Calculated properties

Q: What does DFT (PBEsol) give for Hg4CdSeTe4 in P1?
A: The energy of mixing from Cd5SeTe4 and Hg5SeTe4 in the I-4 structure is 1.366 meV/atom.